Calculated properties

At the r²SCAN level, TiIr₃SiGe (P-6m2) shows an average volume per atom of 14.4 Å^3/atom. According to rVV10, CI2Se4 (Pna21) (at 6 GPa) has an average volume per atom of 24.6 Å^3/atom. At the rVV10 level, C6H5BrN2 (P-1) shows an average volume per atom of 12.1 Å^3/atom. According to r²SCAN, Fe₃Co (Immm) has an average volume per atom of 11.5 Å^3/atom. At the vdW-DF3-opt2 level, K2LiGaF6 (Fm-3m) (at 10 GPa) shows an average volume per atom of 11.1 Å^3/atom. According to PET-MAD-S 1.6 (machine-learned potential), KBrCl₆ (C2/m) has an average volume per atom of 31.6 Å^3/atom. At the PBEsol level, Ir₈Pt (I4/mmm) shows an average volume per atom of 14.2 Å^3/atom. At the PBEsol level, Ba3In4O9 (R32) shows an average volume per atom of 15.3 Å^3/atom.